First-principles data

Calculations on a Ga atom (bonded to 6 O; 2.42 Å from the defect) at interstitial H (charge +1; as a hydroxyl; nearest metals In at 2.3 Å, Ga at 2.4 Å, In at 2.5 Å, Ga at 2.6 Å and Ga at 2.9 Å) in InGaZnO4 in the amorphous phase with HSE06 on r²SCAN geometries (remark: such values missed their lab check; a learned potential made the glass) yield a ⁷¹Ga C_Q of 6.6 MHz.